Computed values

compound	space group	case	functional	remark	result
MgPb3ZnTe5	Cm	-	GGA-PBEsol	-	mean distance from the Pb site to its 4 nearest neighbours 3.151 Å
MoVTe4	P-6m2	-	rev-vdW-DF2	-	volume 25.2 Å³ per atom
WMo2ReSe8	P-6m2	+2% (0001) biaxial strain	LDA	doubtful: the average over energy may be far from the value at the Fermi level itself, and can even change the other way	density of states within about 0.4 eV of the Fermi level 0.268 states/eV per atom
MgCd2ZnTe4	Pm	-	PET-OMAD-S (machine-learned potential)	-	lowest optical phonon at the zone centre (negative if imaginary) 29.10 cm⁻¹